DFT results

At the r2SCAN ΔSCF on r2SCAN+rVV10 geometries level, a surface O atom (bonded to 3 Hf, and to Hf of the adsorbate; 1.4 Å below the adsorbate-free surface's top heavy atom) beside reacted HfBr4 (split into Br3Hf (on Hf and O) and Br (on Hf)) on hydroxylated monoclinic HfO2(-111), with 2.3 terminal OH and 2.3 bridging OH per nm² (coverage 0.76 per nm²) (remark: its lab check passed, but had no case like this; other products may be lower) shows a BE(O 1s) relative to E_vac of the surface prior to adsorption (single-line experimental calibration) of 535.47 eV, an O 1s core-level shift with respect to the substrate line of 0.27 eV, an O 1s BE shift from the substrate line (initial-state part only) of 0.29 eV and a relaxation contribution to the O 1s chemical shift with respect to the substrate peak of -0.02 eV.
According to r2SCAN ΔSCF on r2SCAN+rVV10 geometries, an O atom (in H3O3Si; bonded to H and O; accepting an H bond from O, donating an H bond to O) of the adsorbed product of the step O-SiH3* + O3 → O-SiH2(OOOH)* (earlier: SiH3(NiPr2) binds at O-H and loses NiPr2 as HNiPr2) on α-cristobalite SiO2(101) with 4.9 single silanols per nm² (coverage 0.61 per nm²) (remark: its lab check passed, but had no case like this; the product may have lower forms; less sure, as electrons probably drifted into a level that the hole pulls down) has a BE(O 1s) relative to E_vac of the surface prior to adsorption (single-line experimental calibration) of 539.66 eV, an O 1s core-level shift with respect to the substrate line of 1.69 eV and a relaxation contribution to the O 1s chemical shift with respect to the substrate peak of -0.01 eV.